Calculations on CdRbClBr2 [P21/m] (-1.5% (001) biaxial strain) with HSE yield a calculated minimum direct band gap of 4.346 eV. Calculations on B2NP [Pmn21] (-1.5% uniaxial strain along [010]) with AM05 yield a calculated minimum direct band gap of 0.708 eV. Calculations on Zn6Te5S [Cm] with HSE06+D3(BJ) yield a calculated minimum direct band gap of 1.593 eV. With DD-PBE0, we obtain for Li2AlGaI8 [C2] (+1.5% uniaxial strain along [001]) a calculated minimum direct band gap of 4.909 eV. With HSEsol, we obtain for Pb3GeS3Se [Pmmm] (at the lattice parameters of SnPb3S3Se) a calculated minimum direct band gap of 0.331 eV. With GGA-PBEsol, we obtain for AgRhS2 [R-3m] a calculated minimum direct band gap of 0.908 eV. With WC, we obtain for Ag2Y2Se3S [Cm] (at 8 GPa) a calculated minimum direct band gap of 1.387 eV. With DD-RSH-CAM+SOC, we obtain for ZrKCs2OH5 [I4mm] (uniaxial [100] strain of +1%, laterally clamped) a calculated minimum direct band gap of 5.383 eV. With TASK, we obtain for AlSb [F-43m] (+1% (111) biaxial strain) a calculated minimum direct band gap of 2.711 eV. As measured, unstrained AlSb (F-43m) has a smallest direct gap of 2.2 eV. With LDA (VWN), we obtain for ZrS2 [R-3m] ((0001) biaxial strain, ε∥ = +1%, ε⊥ = 0) a calculated minimum direct band gap of 1.335 eV. Calculations on rock-salt CaO [Fm-3m] ((110) biaxial strain, ε∥ = +2%, ε⊥ = 0) with PBEsol0 yield a calculated minimum direct band gap of 6.364 eV, an elastic strain energy of 9.656 meV atom⁻¹ and a mean in-plane stress σ∥ (positive = tensile) of 5.460 GPa. Experiment gives unstrained CaO (NaCl type, Fm-3m) a smallest direct gap of 6.88 eV (single crystal, 2 K, direct gap at X point). Calculations on AgLiNaP [F-43m] with HSE yield a calculated minimum direct band gap of 0.737 eV.